## Ni9Ti2Zr (R-3m)
r2SCAN results
remark: metallic, and in good metals electrons carry most of the heat
electronic thermal conductivity by Wiedemann Franz at 300 K: 33 W/(m K)
bulk over shear modulus: 2.14
longitudinal sound speed: 6.30 km/s
transverse sound speed: 3.38 km/s
mean sound speed: 3.77 km/s
Debye temperature: 492 K
minimum lattice thermal conductivity: 1.4 W/(m K)

## Y6C2PTe3 (C2/m)
r2SCAN results
formation energy: -1.33 eV per atom

## MnLiTeO6 (P312)
r2SCAN results
mean Bader charge (Li): 0.92 e
mean Bader charge (Mn): 2.03 e
mean Bader charge (Te): 3.40 e
mean Bader charge (O): -1.06 e

## Sr2FeTiO6 (Fm-3m)
r²SCAN+U results
colour CIELAB (L*): 38
colour CIELAB (a*): -3
colour CIELAB (b*): -16
colour CIELAB (C*): 17

## Ga3Au4CaSr2 (P-4m2)
r2SCAN results
elastic constant (C11): 88.6 GPa
elastic constant (C12): 40.4 GPa
elastic constant (C13): 52.0 GPa
elastic constant (C33): 86.6 GPa
elastic constant (C66): 22.5 GPa

## K2NaMgF6 (Fm-3m)
r2SCAN results
permittivity at 633 nm (ε1): 0.92
permittivity at 633 nm (ε2): 0.21

## K2UB2O6 (R-3m)
r²SCAN+U results
volume: 14.2 Å³ per atom

## AuCa2Si2 (C2/m)
r2SCAN results
formation energy: -0.69 eV per atom